Calculated properties

SiHCl2 adsorbate on the Co/Si-terminated CoSi2(110) facet
functional: rev-vdW-DF2
minimum bond length from adsorbed-species silicon to surface cobalt: 2.27 angstrom
nearest-neighbor distance from adsorbate Si to surface Si: 2.35 angstrom
minimum bond length from adsorbed-species hydrogen to surface cobalt: 1.59 angstrom
longest Cl-Si bond length in the adsorbate: 2.07 angstrom
r(Si–H) within the adsorbate: 1.69 angstrom

cyclic surface species cyclo[CH(SiH)CHCHCHCH] on the mixed cobalt/silicon-terminated CoSi(100) face
functional: rev-vdW-DF2
minimum bond length from adsorbed-species silicon to surface cobalt: 2.29 angstrom
nearest-neighbor distance from adsorbate Si to surface Si: 2.44 angstrom
minimum bond length from adsorbed-species hydrogen to surface cobalt: 1.65 angstrom
minimum bond length from adsorbed-species carbon to surface cobalt: 2.02 angstrom
minimum bond length from adsorbed-species carbon to surface silicon: 1.96 angstrom
r(Si–H) within the adsorbate: 1.71 angstrom